Simulation summary

We ran HSE06 ΔSCF on r2SCAN+rVV10 geometries on a surface Zr atom (bonded to 6 O, and to O of the adsorbate; 1.3 Å below the adsorbate-free surface's top heavy atom; one of 2 alike) beside reacted HCOOH (split into CHO2 (on Zr) and H (on O)) on bare monoclinic ZrO2(-111) (coverage 0.75 per nm²) (remark: its lab check passed, but had no case like this; its calibration, in a metal, may not carry over; other products may be lower; less sure for a transition metal in a compound) and found that its core-level Zr 3d5/2 binding energy (from the vacuum level of the adsorbate-free surface, calibrated to one measured line) is 186.85 eV.